First-principles data

Within r2SCAN, the (Mg_Hf + Y_Zr) complex in ordered Hf0.5Zr0.5O2 (space group Pc) (polar o-phase, (001) planes stacked Hf/Zr/Hf/Zr, q = -1) is found to have a Bader charge of O (one atom 3.1 Å from the defect's centre) of -1.35 e, a Bader charge of O (one atom 3.3 Å from the defect's centre) of -1.30 e, a Bader charge of O (one atom 3.4 Å from the defect's centre) of -1.33 e, a Bader charge of O (one atom 3.6 Å from the defect's centre) of -1.34 e, a Bader charge of O (one atom 3.7 Å from the defect's centre) of -1.36 e and a Bader charge of O (one atom 3.8 Å from the defect's centre) of -1.35 e.
An O atom (neighbours Ga at 1.84 Å (which has 4 O), Ga at 1.85 Å (5 O), In at 2.24 Å (5 O)) in non-crystalline In-Ga oxide of metal composition In:Ga = 1:5 (quenched structure 3, no defects, broadening of 1 eV, energy axis shifted so the ZnO peak matches experiment) was studied in r²SCAN with half a core hole (remark: such values missed their lab check; a learned potential made the glass), where its onset of the O K-edge absorption (where the cross-section reaches 0.25 Mb) equals 531.98 eV, its centroid of the O K-edge absorption (over 528 to 548 eV) equals 538.97 eV, its peak energy of the O K-edge absorption (1st of 4 peaks) equals 536.3 eV, its peak energy of the O K-edge absorption (2nd of 4 peaks) equals 538.1 eV, its peak energy of the O K-edge absorption (3rd of 4 peaks) equals 540.0 eV and its peak energy of the O K-edge absorption (4th of 4 peaks) equals 545.4 eV.